First-principles data

At the vdW-DF2 level, EtNH2 adsorbed on bare Ru(0001) (coverage 0.99 × 10¹⁴ cm⁻², molecular state) shows a shortest bond from adsorbate N to surface Ru of 2.30 Å.